Relaxed structures from a DFT study of an O vacancy near the interface of SiO2 on the polar faces of Al0.25Ga0.75N

They can include metastable forms and reference structures, such as a clean host or a free molecule. Learned potentials proposed many of the starting structures, and made any amorphous part.

A periodic cell (Al20Ga59H6N75O72Si33, charge +2), relaxed in HSE06:
265
Lattice="11.4786 0 0 -0.4415 11.4701 0 0.8757 -0.6175 24.9292" pbc="T T T"
N 2.365 8.844 0.439
N 8.545 7.187 0.524
N 4.69 11.085 0.567
N 9.473 4.164 0.67
N 6.304 4.907 0.725
N 3.365 5.729 0.696
N 0.225 6.449 0.697
N 5.481 7.963 0.672
N 1.108 3.404 0.834
N 10.818 9.574 0.837
N 1.952 0.432 0.877
N 10.444 1.144 0.921
N 7.297 1.925 0.851
N 4.21 2.707 0.928
N 7.851 10.361 0.87
Ga 8.097 5.405 1.23
Ga 1.99 7.042 1.233
Ga 10.366 7.723 1.212
Ga 4.157 9.325 1.185
Al 1.12 10.077 1.249
Ga 6.851 0.112 1.328
Ga 3.818 0.864 1.283
Ga 11.226 4.704 1.314
Al 5.091 6.194 1.339
Ga 7.278 8.544 1.292
Al 0.663 1.671 1.441
Ga 9.088 2.403 1.385
Ga 2.865 3.985 1.389
Al 9.565 10.872 1.428
Ga 5.982 3.187 1.47
N 8.131 5.454 3.22
N 5.1 6.235 3.25
N 2.063 7.029 3.225
N 10.373 7.738 3.196
N 7.253 8.505 3.246
N 4.198 9.25 3.2
N 1.189 9.999 3.177
N 6.863 0.11 3.287
N 3.816 0.871 3.263
N 0.714 1.662 3.309
N 9.069 2.416 3.338
N 2.9 4.011 3.333
N 11.263 4.703 3.265
N 9.544 10.813 3.305
N 6.002 3.216 3.389
Ga 2.041 0.342 3.832
Ga 0.263 6.495 3.827
Ga 8.614 7.23 3.836
Al 5.515 8.007 3.816
Al 2.474 8.777 3.832
Ga 10.88 9.516 3.832
Ga 10.421 1.139 3.906
Ga 7.307 1.889 3.933
Ga 4.213 2.667 3.898
Ga 1.124 3.453 3.909
Ga 9.491 4.22 3.888
Al 6.417 4.986 3.868
Al 3.352 5.767 3.854
Ga 7.758 10.3 3.868
Ga 4.665 11.043 3.877
N 5.532 8.041 5.741
N 2.047 0.357 5.79
N 9.564 4.222 5.845
N 6.447 4.973 5.774
N 3.337 5.776 5.767
N 0.305 6.465 5.811
N 8.651 7.246 5.794
N 2.511 8.763 5.763
N 10.888 9.531 5.799
N 7.747 10.337 5.843
N 10.438 1.127 5.86
N 7.313 1.852 5.885
N 4.225 2.659 5.85
N 1.107 3.459 5.853
N 4.712 11.038 5.858
Al 6.884 0.101 6.43
Ga 3.799 0.857 6.431
Ga 0.742 1.638 6.432
Ga 9.103 2.415 6.415
Ga 6.006 3.188 6.416
Ga 2.897 3.973 6.382
Al 11.303 4.72 6.409
Ga 8.207 5.47 6.445
Ga 5.124 6.245 6.39
Al 2.038 7.015 6.358
Ga 10.428 7.748 6.396
Ga 7.32 8.522 6.379
Al 4.246 9.279 6.364
Ga 1.178 10.053 6.41
Ga 9.552 10.799 6.415
N 2.953 3.939 8.325
N 11.316 4.703 8.308
N 2.058 7.014 8.276
N 7.328 8.493 8.343
N 4.31 9.259 8.275
N 6.902 0.114 8.365
N 3.778 0.897 8.412
N 0.794 1.604 8.4
N 9.114 2.4 8.36
N 5.994 3.208 8.394
N 8.184 5.436 8.416
N 5.198 6.221 8.403
N 10.42 7.768 8.351
N 1.207 10.118 8.388
N 9.574 10.789 8.403
Ga 10.469 1.147 8.918
Ga 7.345 1.928 8.948
Al 4.235 2.685 8.888
Ga 3.372 5.718 8.89
Ga 0.27 6.494 8.909
Al 5.604 8.015 8.879
Ga 2.529 8.805 8.896
Ga 7.785 10.266 8.913
Ga 4.67 11.062 8.922
Ga 1.182 3.437 8.954
Ga 9.568 4.176 8.987
Al 6.476 4.923 8.995
Ga 8.668 7.231 9.018
Ga 10.944 9.514 8.992
Al 2.071 0.376 9.057
N 4.207 2.726 10.735
N 5.613 8.031 10.758
N 2.58 8.78 10.846
N 10.478 1.153 10.867
N 1.176 3.422 10.886
N 9.591 4.084 10.925
N 3.343 5.785 10.911
N 0.337 6.551 10.854
N 4.693 11.046 10.948
N 7.381 1.907 10.967
N 6.464 4.894 11.019
N 8.696 7.21 10.963
N 10.965 9.549 10.985
N 7.817 10.282 10.963
N 2.083 0.405 11.07
Ga 5.15 6.256 11.195
Al 2.052 7.063 11.182
Ga 9.62 10.83 11.204
Ga 6.918 0.106 11.267
Al 4.308 9.235 11.44
Ga 3.908 0.996 11.491
Al 0.719 1.701 11.517
Al 9.15 2.34 11.54
Ga 5.913 3.063 11.538
Ga 11.368 4.735 11.472
Ga 2.911 3.952 11.585
Ga 8.311 5.399 11.601
Ga 7.357 8.453 11.579
Ga 10.467 7.751 11.706
Ga 1.278 10.011 11.685
O 5.124 1.95 13.012
H 3.037 3.988 13.115
O 4.514 8.985 13.098
O 11.844 1.935 13.194
O 11.398 5.239 13.226
H 10.399 7.842 13.241
O 9.21 1.885 13.251
O 8.707 5.131 13.359
O 7.106 8.468 13.366
O 1.524 9.335 13.369
Si 10.544 2.078 14.094
Si 10.098 5.189 14.14
Si 5.687 8.549 14.118
Si 5.123 2.227 14.647
O 5.261 7.038 14.622
Si 2.269 9.342 14.801
O 6.222 3.415 14.862
O 10.349 3.65 14.884
O 3.292 10.609 14.858
O 3.669 2.727 15.181
O 2.96 7.929 15.269
O 5.706 9.68 15.292
O 5.586 0.865 15.379
O 3.239 5.33 15.369
O 10.053 6.233 15.365
O 10.912 1.512 15.582
Si 4.005 6.754 15.631
Si 4.635 10.826 15.731
O 7.569 5.588 15.842
O 1.22 3.539 15.958
Si 2.831 3.872 15.978
O 1.246 9.614 15.987
Si 6.923 4.129 16.144
Si 11.227 2.99 16.23
Si 8.793 6.532 16.351
O 8.425 8.105 16.453
O 8.049 3.115 16.711
O 10.451 9.761 16.868
O 4.646 6.744 17.133
O 5.788 4.374 17.258
O 4.319 10.675 17.293
Si 9 9.311 17.385
Si 0.49 9.456 17.365
O 3.147 3.835 17.532
O 7.965 10.549 17.534
O 10.485 3.191 17.625
O 9.231 6.047 17.823
Si 8.906 2.923 18.078
Si 5.401 5.692 18.138
O 0.693 7.98 18.051
O 1.03 10.582 18.407
O 8.733 1.446 18.656
Si 4.929 -0.307 18.824
Si 8.04 -0.008 18.849
O 6.789 6.176 18.835
O 1.695 5.571 18.888
O 9.333 8.822 18.894
O 6.463 0.144 19.012
Si 2.943 4.538 18.968
O 4.02 1.015 19.055
Si 8.311 5.643 19.095
O 8.421 4.017 19.166
O 4.341 5.301 19.287
Si 1.235 7.077 19.299
O 4.073 9.933 19.798
O 2.569 7.749 19.909
O 2.74 3.315 19.976
Si 0.841 10.972 19.975
Si 3.214 1.795 20.235
Si 9.494 9.788 20.198
O 8.192 10.742 20.179
O 10.744 10.809 20.262
O 1.812 0.975 20.364
O 8.915 6.283 20.422
O 11.522 6.931 20.396
Si 3.033 9.08 20.7
O 1.682 9.953 20.9
Si 10.106 7.105 21.135
O 9.702 8.663 21.321
O 4.245 1.882 21.48
O 5.826 -0.203 22.049
O 3.588 8.656 22.169
Si 5.24 1.194 22.547
O 10.145 6.509 22.66
O 6.148 8.671 23.132
O 5.423 4.271 23.176
O 6.429 1.994 23.309
O 11.533 4.283 23.26
O 2.815 4.725 23.33
O 1.584 7.323 23.274
O 10.258 1.918 23.379
O 8.836 4.11 23.381
O 7.433 6.271 23.404
O 1.605 0.876 23.517
O 4.706 6.663 23.543
Si 2.745 8.375 23.545
Ga 6.07 10.417 23.474
O 8.261 -0.549 23.572
O 10.386 10.338 23.627
O 4.181 0.658 23.729
Ga 7.065 3.747 23.685
Ga 1.242 5.574 23.664
Si 8.976 6.758 23.74
O 8.708 8.339 23.672
O 2.077 9.866 23.72
Si 10.268 3.466 23.778
Si 4.264 5.114 23.819
Si 6.191 7.275 23.82
Ga 11.336 0.587 23.863
Si 8.913 9.874 24.03
Si 2.778 -0.048 24.052
H 2.006 2.762 24.74
H 11.635 9.055 24.747
H 8.151 1.274 24.756
H 5.193 2.12 24.843

A periodic cell (Al20Ga59H6N75O72Si33, charge +1, net moment 1 μB), relaxed in HSE06:
265
Lattice="11.4786 0 0 -0.4415 11.4701 0 0.8757 -0.6175 24.9292" pbc="T T T"
N 2.365 8.843 0.431
N 8.546 7.185 0.518
N 4.69 11.082 0.559
N 9.474 4.163 0.66
N 6.306 4.905 0.715
N 3.366 5.727 0.69
N 0.225 6.447 0.691
N 5.482 7.96 0.665
N 7.298 1.923 0.84
N 1.108 3.402 0.829
N 10.819 9.572 0.829
N 1.952 0.429 0.867
N 10.445 1.143 0.911
N 4.21 2.704 0.918
N 7.853 10.36 0.86
Ga 8.098 5.403 1.231
Ga 1.991 7.04 1.234
Ga 10.367 7.722 1.214
Ga 4.158 9.322 1.185
Ga 6.853 0.111 1.326
Ga 3.818 0.862 1.284
Ga 11.226 4.702 1.314
Al 5.092 6.19 1.338
Ga 7.279 8.543 1.292
Al 1.121 10.075 1.252
Al 0.663 1.668 1.441
Ga 9.088 2.401 1.383
Ga 2.865 3.982 1.389
Al 9.566 10.871 1.425
Ga 5.981 3.184 1.465
N 8.131 5.45 3.214
N 5.101 6.23 3.243
N 2.063 7.026 3.219
N 10.372 7.735 3.19
N 7.252 8.501 3.237
N 4.197 9.245 3.189
N 1.189 9.996 3.172
N 6.863 0.107 3.275
N 3.815 0.868 3.255
N 0.714 1.657 3.304
N 9.07 2.413 3.327
N 2.9 4.007 3.328
N 11.262 4.699 3.26
N 9.545 10.81 3.295
N 6.002 3.212 3.378
Ga 2.042 0.34 3.838
Ga 0.262 6.491 3.832
Ga 8.612 7.227 3.839
Al 5.515 8.004 3.817
Al 2.475 8.774 3.834
Ga 10.878 9.514 3.837
Ga 10.419 1.136 3.911
Ga 7.307 1.886 3.932
Ga 4.216 2.663 3.903
Ga 1.124 3.448 3.912
Ga 9.49 4.214 3.893
Al 6.417 4.98 3.872
Al 3.352 5.762 3.856
Ga 7.758 10.298 3.869
Ga 4.665 11.04 3.878
N 5.531 8.037 5.732
N 2.048 0.354 5.788
N 4.226 2.652 5.846
N 1.106 3.454 5.849
N 9.562 4.214 5.843
N 6.446 4.965 5.77
N 3.337 5.77 5.762
N 0.304 6.46 5.807
N 8.649 7.242 5.789
N 2.511 8.759 5.757
N 10.886 9.528 5.793
N 7.746 10.333 5.827
N 4.71 11.032 5.841
N 10.434 1.124 5.855
N 7.312 1.847 5.87
Al 6.882 0.096 6.433
Ga 3.804 0.848 6.446
Ga 0.738 1.632 6.439
Ga 9.094 2.405 6.433
Ga 6.01 3.176 6.433
Ga 2.899 3.966 6.386
Al 11.3 4.713 6.414
Ga 5.126 6.24 6.396
Al 2.039 7.011 6.362
Ga 10.426 7.745 6.4
Ga 7.319 8.524 6.388
Al 4.249 9.279 6.372
Ga 1.176 10.049 6.414
Ga 9.544 10.795 6.428
Ga 8.205 5.464 6.451
N 6.899 0.107 8.331
N 2.951 3.933 8.322
N 11.312 4.695 8.307
N 2.058 7.01 8.273
N 10.418 7.763 8.347
N 7.325 8.493 8.336
N 4.313 9.26 8.27
N 3.783 0.889 8.411
N 0.791 1.598 8.397
N 9.103 2.387 8.367
N 5.996 3.193 8.396
N 8.182 5.43 8.412
N 5.199 6.214 8.396
N 1.205 10.111 8.383
N 9.566 10.785 8.395
Ga 10.462 1.138 8.93
Al 4.236 2.677 8.89
Ga 3.374 5.712 8.892
Ga 0.268 6.489 8.908
Al 5.603 8.015 8.879
Ga 2.537 8.807 8.898
Ga 7.333 1.88 9.013
Ga 1.179 3.43 8.957
Ga 9.559 4.162 8.993
Al 6.476 4.908 9.002
Ga 8.66 7.231 9.018
Ga 10.935 9.515 8.992
Ga 7.759 10.281 8.961
Ga 4.704 11.065 8.979
Al 2.073 0.37 9.057
N 4.201 2.72 10.734
N 0.338 6.543 10.849
N 5.609 8.03 10.752
N 2.578 8.771 10.845
N 10.474 1.143 10.877
N 1.172 3.415 10.886
N 9.591 4.08 10.928
N 3.345 5.777 10.905
N 7.822 10.261 10.934
N 4.69 11.038 10.948
N 7.374 1.889 10.976
N 6.458 4.892 11.015
N 8.697 7.197 10.958
N 10.969 9.544 10.979
N 2.069 0.401 11.058
Ga 5.153 6.26 11.192
Al 2.055 7.055 11.173
Ga 9.597 10.812 11.201
Al 4.311 9.249 11.439
Ga 3.914 0.969 11.456
Al 0.712 1.692 11.516
Al 9.124 2.327 11.536
Ga 5.925 3.037 11.526
Ga 11.364 4.729 11.468
Ga 2.915 3.94 11.585
Ga 8.304 5.393 11.597
Ga 7.364 8.47 11.561
Ga 6.929 0.075 11.748
Ga 10.462 7.749 11.69
Ga 1.277 10.007 11.669
O 5.09 2.005 13.025
H 3.006 4.008 13.116
O 4.481 8.923 13.098
O 0.387 1.936 13.203
O 11.402 5.24 13.225
H 10.406 7.832 13.228
O 9.225 1.928 13.259
O 8.708 5.147 13.363
O 7.093 8.405 13.352
O 1.52 9.345 13.369
Si 10.561 2.095 14.091
Si 10.1 5.203 14.134
Si 5.682 8.536 14.104
Si 5.115 2.247 14.648
O 5.263 7.04 14.666
Si 2.275 9.352 14.79
O 3.298 10.617 14.847
O 6.21 3.437 14.883
O 10.36 3.67 14.895
O 3.663 2.74 15.205
O 2.952 7.942 15.293
O 5.71 9.686 15.267
O 5.577 0.887 15.389
O 3.23 5.347 15.397
O 10.055 6.245 15.367
O 10.918 1.531 15.588
Si 3.998 6.77 15.654
Si 4.648 10.836 15.708
O 7.567 5.604 15.853
O 1.22 3.559 15.99
Si 2.831 3.885 15.994
O 1.251 9.635 15.98
Si 11.223 3.008 16.235
Si 6.918 4.146 16.154
Si 8.795 6.545 16.347
O 8.428 8.12 16.454
O 8.044 3.131 16.721
O 10.456 9.772 16.873
O 4.627 6.759 17.166
O 5.795 4.395 17.281
O 4.338 10.673 17.278
Si 9.004 9.324 17.383
Si 0.499 9.464 17.355
O 3.158 3.845 17.549
O 7.973 10.565 17.536
O 10.481 3.204 17.634
O 9.228 6.066 17.825
O 0.7 7.987 18.044
Si 8.904 2.94 18.083
Si 5.398 5.709 18.157
O 1.04 10.585 18.405
O 8.728 1.463 18.666
Si 4.931 -0.303 18.804
Si 8.041 0.006 18.849
O 1.698 5.577 18.899
O 6.787 6.198 18.853
O 9.331 8.834 18.894
O 6.463 0.15 19.013
O 4.021 1.02 19.038
Si 2.949 4.545 18.981
Si 8.309 5.66 19.096
O 8.419 4.035 19.173
O 4.345 5.308 19.312
Si 1.239 7.086 19.294
O 4.071 9.943 19.788
O 2.572 7.758 19.904
Si 1.288 -0.494 19.97
O 2.743 3.319 19.986
Si 3.222 1.796 20.224
Si 9.497 9.799 20.195
O 8.197 10.755 20.18
O 10.748 10.819 20.256
O 1.82 0.978 20.357
O 8.918 6.298 20.424
O 11.525 6.945 20.392
Si 3.037 9.088 20.695
O 1.684 9.958 20.899
Si 10.111 7.117 21.135
O 9.709 8.676 21.319
O 4.26 1.875 21.464
O 5.829 -0.213 22.048
O 3.592 8.658 22.163
Si 5.246 1.188 22.539
O 10.15 6.516 22.657
O 6.151 8.666 23.124
O 5.423 4.267 23.172
O 11.532 4.288 23.249
O 6.435 1.991 23.296
O 2.817 4.724 23.323
O 1.59 7.321 23.263
O 10.267 1.92 23.364
O 8.838 4.105 23.367
O 7.437 6.27 23.397
O 1.606 0.873 23.505
O 4.709 6.659 23.535
Si 2.748 8.376 23.54
Ga 6.07 10.412 23.479
O 8.261 -0.552 23.56
O 10.386 10.339 23.614
O 4.179 0.66 23.716
Ga 7.067 3.745 23.683
Ga 1.244 5.574 23.663
Si 8.979 6.76 23.737
O 8.709 8.339 23.662
O 2.078 9.867 23.706
Si 10.27 3.467 23.771
Si 4.265 5.111 23.817
Si 6.193 7.272 23.817
Ga 11.338 0.587 23.861
Si 2.778 -0.049 24.044
Si 8.915 9.874 24.023
H 8.152 1.271 24.746
H 2.007 2.758 24.735
H 11.639 9.052 24.74
H 5.188 2.116 24.834

A periodic cell (Al20Ga59H6N75O72Si33), relaxed in HSE06:
265
Lattice="11.4786 0 0 -0.4415 11.4701 0 0.8757 -0.6175 24.9292" pbc="T T T"
N 8.515 7.168 0.517
N 2.333 8.825 0.461
N 4.659 11.062 0.585
N 9.443 4.146 0.681
N 6.274 4.884 0.741
N 3.334 5.705 0.716
N 0.196 6.429 0.714
N 5.447 7.937 0.691
N 1.919 0.411 0.888
N 10.414 1.123 0.932
N 7.268 1.9 0.865
N 4.176 2.683 0.944
N 1.075 3.382 0.855
N 10.786 9.551 0.853
N 7.82 10.332 0.869
Ga 10.334 7.701 1.241
Ga 4.128 9.302 1.221
Ga 3.785 0.841 1.317
Ga 11.195 4.684 1.346
Ga 8.066 5.388 1.256
Ga 1.96 7.02 1.269
Ga 7.25 8.517 1.316
Al 1.087 10.057 1.281
Ga 6.824 0.086 1.356
Ga 9.056 2.384 1.409
Ga 2.833 3.96 1.422
Al 5.059 6.168 1.37
Al 9.531 10.849 1.447
Al 0.632 1.648 1.47
Ga 5.949 3.161 1.494
N 8.098 5.43 3.235
N 2.033 7.003 3.245
N 10.338 7.709 3.215
N 4.166 9.221 3.214
N 1.16 9.972 3.196
N 6.832 0.082 3.301
N 3.785 0.846 3.282
N 0.682 1.636 3.329
N 9.037 2.394 3.348
N 11.229 4.678 3.288
N 5.069 6.206 3.268
N 7.222 8.474 3.256
N 9.511 10.787 3.315
N 5.97 3.192 3.4
N 2.869 3.985 3.354
Ga 2.01 0.315 3.869
Ga 10.384 1.115 3.937
Ga 4.187 2.643 3.94
Ga 1.094 3.427 3.946
Ga 9.454 4.194 3.929
Al 6.385 4.958 3.908
Al 3.323 5.739 3.894
Ga 0.232 6.469 3.87
Ga 8.578 7.203 3.879
Al 5.484 7.978 3.852
Al 2.446 8.749 3.872
Ga 10.848 9.491 3.864
Ga 7.725 10.268 3.902
Ga 4.633 11.013 3.913
Ga 7.273 1.867 3.962
N 2.016 0.324 5.811
N 6.414 4.941 5.797
N 3.308 5.747 5.788
N 0.278 6.436 5.84
N 8.613 7.214 5.824
N 5.5 8.008 5.754
N 2.487 8.728 5.789
N 10.861 9.499 5.813
N 10.398 1.102 5.872
N 7.277 1.828 5.891
N 4.2 2.634 5.876
N 1.078 3.432 5.876
N 9.524 4.191 5.875
N 7.715 10.298 5.851
N 4.676 10.998 5.869
Ga 2.873 3.95 6.432
Al 11.265 4.687 6.446
Al 2.019 6.981 6.416
Ga 10.392 7.719 6.434
Ga 7.274 8.489 6.442
Al 4.227 9.239 6.426
Ga 9.518 10.768 6.448
Al 6.852 0.073 6.452
Ga 3.773 0.828 6.471
Ga 0.705 1.606 6.46
Ga 9.056 2.379 6.47
Ga 5.984 3.162 6.492
Ga 8.16 5.437 6.509
Ga 5.096 6.215 6.453
Ga 1.154 10.016 6.45
N 6.871 0.087 8.329
N 11.271 4.666 8.33
N 2.044 6.976 8.322
N 4.297 9.208 8.324
N 3.75 0.87 8.419
N 0.756 1.57 8.404
N 9.062 2.355 8.4
N 2.927 3.916 8.358
N 5.17 6.184 8.415
N 10.388 7.734 8.373
N 7.275 8.452 8.384
N 1.189 10.074 8.415
N 9.549 10.755 8.397
N 5.973 3.18 8.451
N 8.131 5.402 8.466
Al 4.21 2.655 8.927
Ga 0.245 6.459 8.931
Ga 10.43 1.108 8.95
Ga 1.151 3.402 8.972
Ga 9.514 4.134 9.026
Ga 3.388 5.685 9.001
Al 5.567 7.939 9.013
Ga 2.522 8.769 8.963
Ga 10.911 9.487 9.018
Ga 7.728 10.257 8.962
Ga 4.681 11.037 8.982
Al 2.043 0.348 9.067
Ga 7.291 1.839 9.068
Al 6.409 4.913 9.129
Ga 8.628 7.204 9.06
N 4.18 2.69 10.766
N 10.445 1.108 10.893
N 1.13 3.373 10.887
N 0.308 6.508 10.861
N 5.573 7.938 10.888
N 2.566 8.726 10.931
N 7.804 10.247 10.881
N 4.66 11.03 10.903
N 2.034 0.385 11.043
N 7.335 1.811 11.033
N 9.55 4.038 10.957
N 3.331 5.733 10.969
N 8.682 7.164 10.998
N 10.952 9.517 11.001
N 6.401 4.879 11.113
Al 2.036 6.99 11.197
Ga 9.562 10.773 11.202
Ga 3.885 0.93 11.42
Al 0.68 1.66 11.53
Al 9.086 2.279 11.549
Ga 11.334 4.689 11.463
Al 4.323 9.25 11.477
Ga 5.907 3.018 11.576
Ga 2.876 3.911 11.598
Ga 8.249 5.354 11.625
Ga 7.357 8.456 11.569
Ga 10.445 7.718 11.708
Ga 1.262 10.007 11.681
Ga 6.893 0.011 11.827
Ga 5.077 6.236 11.784
O 5.123 1.963 13.06
H 2.887 3.875 13.123
O 4.726 9.346 13.136
O 11.817 1.882 13.222
O 11.442 5.177 13.222
H 10.478 7.796 13.247
O 9.173 1.878 13.275
O 8.736 5.173 13.379
O 7.321 8.808 13.369
O 1.561 9.61 13.431
O 4.865 6.245 13.629
Si 6.162 9.903 13.649
Si 10.509 2.055 14.099
Si 10.138 5.191 14.121
Si 5.095 2.372 14.638
Si 2.461 9.385 14.74
O 6.252 3.527 14.766
O 3.215 7.948 14.8
O 10.319 3.647 14.882
Si 4.052 6.584 14.984
O 3.395 10.702 14.967
O 3.622 2.878 15.083
O 6.004 10.26 15.227
O 2.927 5.413 15.261
O 10.148 6.25 15.34
O 5.465 1.163 15.635
O 10.83 1.507 15.612
O 7.659 5.641 15.829
Si 4.717 11.053 15.813
Si 2.72 3.947 15.879
O 1.156 3.494 15.965
Si 6.995 4.166 16.048
O 1.56 9.349 16.068
Si 11.159 2.99 16.229
Si 8.894 6.598 16.305
O 4.951 6.66 16.393
O 8.59 8.189 16.421
O 8.091 3.125 16.632
O 10.668 9.795 16.798
O 5.872 4.356 17.19
Si 9.204 9.387 17.334
O 4.469 10.641 17.342
O 3.127 3.914 17.418
Si 0.672 9.418 17.36
O 8.201 10.651 17.52
O 10.464 3.248 17.64
Si 5.476 5.842 17.715
O 9.327 6.127 17.789
Si 8.876 3.006 18.048
O 0.717 7.976 18.127
O 1.206 10.578 18.382
O 6.813 6.361 18.524
O 8.718 1.553 18.691
Si 8.192 0.031 18.847
Si 3.064 4.672 18.823
Si 5.082 -0.378 18.875
O 4.335 5.682 18.852
O 9.532 8.911 18.852
O 1.728 5.578 18.965
Si 8.275 5.773 18.968
O 6.619 0.033 19.066
O 4.215 0.971 19.116
O 8.339 4.142 19.072
Si 1.225 7.067 19.369
O 4.219 9.828 19.809
Si 1.454 -0.375 19.913
O 3.15 3.456 19.875
O 2.483 7.811 20.051
O 1.904 1.165 20.169
Si 3.379 1.883 20.169
Si 9.676 9.845 20.176
O 8.396 10.822 20.172
O 8.795 6.418 20.34
O 10.936 10.853 20.259
O 11.466 6.845 20.398
Si 3.103 9.126 20.752
O 1.909 10.208 20.921
Si 10.047 7.113 21.099
O 9.797 8.705 21.298
O 4.264 1.901 21.52
O 5.811 -0.223 22.072
O 3.601 8.679 22.236
Si 5.227 1.172 22.58
O 10.049 6.471 22.603
O 5.394 4.245 23.197
O 6.132 8.646 23.158
O 11.489 4.295 23.27
O 2.788 4.695 23.348
O 1.576 7.3 23.275
O 10.253 1.912 23.377
O 6.412 1.966 23.352
O 8.802 4.079 23.388
O 7.393 6.253 23.421
O 1.579 0.856 23.515
Ga 6.038 10.392 23.509
O 8.229 -0.568 23.579
O 4.673 6.636 23.558
O 8.7 8.327 23.639
Si 2.72 8.363 23.581
O 10.355 10.331 23.63
O 4.152 0.623 23.737
Ga 7.036 3.726 23.72
Ga 1.223 5.557 23.69
Si 8.937 6.745 23.733
O 2.019 9.841 23.74
Si 10.239 3.456 23.794
Si 4.234 5.086 23.846
Si 6.153 7.252 23.848
Ga 11.312 0.575 23.885
Si 8.885 9.857 24.033
Si 2.743 -0.073 24.064
H 8.116 1.248 24.771
H 1.976 2.74 24.761
H 11.609 9.031 24.764
H 5.156 2.096 24.861
